Computed values

formula  space group  system  method  formation energy [eV per atom]  measured
intermetallic Ni2Ga  #194  -  DFT-r2SCAN  -0.30  -
Hf3Te4 (hafnium telluride)  #12  -  DFT (LDA)  -0.78  -
1T-TaSe2  P-3m1  -  vdW-DF-cx  -0.80  -
intermetallic Tl2PbBi  #99  -  DFT-PBEsol  -0.01  -
Pb2CdBr6  P-31m  -  r²SCAN+rVV10  -1.01  -
SrGa2Se4 (strontium gallium selenide)  #66  -  DFT-r2SCAN  -1.24  -
rock-salt HfB  #225  non-spin-polarized  DFT-r2SCAN  -0.48  HfB (phase not stated): formation enthalpy = -47 kcal/mol (298 K)
Cu16Ga16Te16SeS15  #1  -  r²SCANh  -0.54  -